DFT results

Crystal & Theory & Energy change from the start [eV] \\
\hline
Si supercell with 1 Si removed and 1 B and 2 Zn inserted (q = +1, structure 047710) & PBEsol & -0.36 \\